Q: What does MACE-MPA-0 (machine-learned potential) give for the Sb_Se defect (site 3 of 6) in WMoTeSe₃ (P1) (1/12 substitution) (remark: doubtful: it includes the strain energy of another functional's geometry)?
A: The substitutional energy is 1.5 eV.

Task: estimate the DFT (PBE) result for MgZn3Se4 (Pm-3m).
Answer: heat of formation -0.6 eV atom⁻¹